First-principles data

TASK run on Al vacancy near the interface of Si₃N₄ deposited on the polar faces of Al₀.₂₅Ga₀.₇₅N, Al₀.₂₅Ga₀.₇₅N side of interface 1 (metal face (0001), against Si₃N₄), 5.8 Å deep, coordinated by 4 N (remark: one site in one model; one charge is only metastable; the defect moves or rebonds away from this site; a broken-symmetry spin state; the same calculation in HSE06 missed its lab check) finished: defect transition level (+2/+1) above E_V of Al₀.₂₅Ga₀.₇₅N = -0.34 eV
r²SCAN ΔSCF on r²SCAN+rVV10 geometries run on amorphous Al₂O₃ bearing 7.2 OH groups per square nanometer, Cl atom (in Cl5Si2; bonded to Si; one of 5 alike) of the adsorbed product of the step O-H* + Si2Cl6 → O-Si(SiCl3)Cl2* + HCl (SiCl3 = trichlorosilyl), surface coverage 0.90 nm⁻² (remark: not checked against measurements; one small patch, and a learned potential made the glass; the surface is metastable, as it has a lower form; the product may have lower forms) finished: Cl 2p3/2 binding energy minus that of Cl bonded to Si in gaseous Si₂Cl₆ = -1.17 eV, initial-state contribution to the Cl 2p3/2 core-level shift relative to Cl bonded to Si in gas-phase Si₂Cl₆ = -0.49 eV, final-state contribution to the Cl 2p3/2 core-level shift relative to Cl bonded to Si in gas-phase Si₂Cl₆ = -0.68 eV
DD-PBE0 on HSE06 geometries run on ordered Hf₀.₅Zr₀.₅O₂ (Pc, monoclinic), Sc dopant on a Hf site adjacent to an Y dopant on a Zr site, polar orthorhombic phase, Hf and Zr in alternate (001) planes, charge -1, spin 1/2, about C1 symmetry, nucleus: Y with 8 O at 2.15 to 3.07 Å, part of the defect, 2.37 Å from the atom with the most spin (remark: this charge is never the stable one; the isotropic part lacks core polarization) finished: isotropic hyperfine constant a of yttrium-89 = 1.81 MHz, A_dip(⁸⁹Y) (A∥ = A_iso + 2A_dip) = -0.53 MHz
DFT-r2SCAN run on germanium dangling bond back-bonded to three germanium atoms near the interface of SiO₂ with Ge(001), 0.7 Å into the Ge from interface 1, total charge 0, reaction: Ge• + HCl → Ge-Cl + H (remark: one path at one site in one model; the released atom ends up bonded, not free; an end point may not be fully relaxed; not checked against measurements) finished: relative energy of the final state (zero: separated neutral dangling bond and HCl gas molecule) = 0.25 eV
r²SCAN molecular dynamics run on (100) surface of molybdenum, initially bare, with 1.3 chlorine atoms added per square nanometer, recoil ejection of MoCl from the surface, 8.232 eV outward recoil normal to the surface applied to all of MoCl including shared ligands, one trajectory, 9 Mo-Mo and 1 Cl-Mo bonds to the surface, Mo 2.11 Å below the highest atom, A = 0.79 nm², T = 0 K finished: outward z-displacement of MoCl at time 171.19 fs = 3.51 Å, outward z-displacement of MoCl at time 220.31 fs = 4.00 Å, outward z-displacement of MoCl at time 287.29 fs = 4.52 Å
r²SCAN+rVV10 run on β-Si₃N₄(0001) with 6.0 NH₂/nm² and 6.0 NH/nm², band of the antisymmetric N-H stretch of NH2 bonded to Si (one mode per cell) at the reacting site before the step N-HfCl3* + N2H4 → N-HfCl2(NHNH2)* + HCl (earlier: HfCl4 binds at N-H and loses Cl as HCl), slab model with a cell area of 1.5 nm² (remark: not checked against measurements) finished: infrared intensity per cell for polarization perpendicular to the surface = 1.7 km/mol
PBE0-D3(BJ)//ωB97X-D3(BJ) run on the gas-phase protolysis SiI(CH3)2(N(CH3)2) + HI → SiI2(CH3)(N(CH3)2) + CH4 (remark: the same calculation in ωB97M-V missed its lab check on activation energies) finished: ΔH‡(298 K) relative to separated reactants on the singlet surface = 150.6 kJ mol⁻¹
HSE06-D3(BJ)//r²SCAN+rVV10 run on clean hexagonal La₂O₃(0001) surface, reaction La* + 3 Hacnac(g) → La vacancy holding 3 H + La(acnac)3(g) (acnac = 4-iminopent-2-en-2-olate) at a top La atom (originally bonded to 6 O), in-plane supercell area: 1.20 nm2 (remark: r2SCAN+rVV10 missed its lab check on which materials etch) finished: overall ΔE per removed atom = -0.60 eV
RPBE run on zirconium(III) nitride (ZrN) (Fm3̄m, cubic), under uniaxial tension along [210], all other stress components relaxed (remark: not checked against measurements) finished: engineering strain corresponding to the ideal tensile strength = 15 %
HSE06-D3(BJ)//r²SCAN+rVV10 run on (2×1)-reconstructed Si(100) surface with each dimer atom capped by a single Cl, etch step Cl2(g) → Cl (held as an anion, near the surface but with no covalent bond to it) + Cl (on the site's own Si and its neighbour Si), with the surface's Si-Si parted (the first reaction of Cl2 near the Si-Ge back bond of (*Ge)(*Si)(*SiCl)SiCl; Ge in place of one of the site's Si neighbours), lateral cell size: 1.18 nm² (remark: r2SCAN+rVV10 missed its lab check on barriers; another bond may react more easily) finished: activation barrier relative to the adsorbed reactants = 0.82 eV, E_TS (relative to separated reactants) = 0.63 eV, back-reaction barrier = 0.64 eV, E_a,overall (largest value of later-state energy minus earlier-state energy) = 0.82 eV
DFT-HSE06 run on β-gallium sesquioxide (C2/m, monoclinic), Fe dopant on a Ga site adjacent to a Li dopant on a Ga site, charge 0, spin 5/2, on the Ga site with 4 O at a mean 1.84 Å and the Ga site with 6 O at a mean 2.00 Å, about C1 symmetry, nucleus: Li with 4 O at 1.81 to 2.00 Å, part of the defect, 3.27 Å from the atom with the most spin finished: A(⁷Li) principal value (smallest in magnitude) = -0.06 MHz, ⁷Li principal hyperfine coupling constant of intermediate magnitude = 0.88 MHz, largest-magnitude principal component of the ⁷Li HFC tensor = -1.58 MHz
rev-vdW-DF2 run on CH₃OH* → CH₃O* + H* on the Al-terminated NiAl(100) surface (remark: this method missed its lab check) finished: activation energy (E_a) relative to the adsorbed reactant state = 0.25 eV, energy of the activated complex relative to the reactant in the gas phase = -0.79 eV